Crystal  Method  Remark  Energy of a form that breaks surface bonds, relative to the lowest intact form [eV]
5-atom Mo cluster on clean W2N(001) in the tetragonal β-Mo2N structure type  DFT-PBEsol  the surface is metastable, as it has a lower form; the same calculation in r2SCAN+rVV10 missed its lab check; reactions weren't searched for, so a lower one may exist  -2.19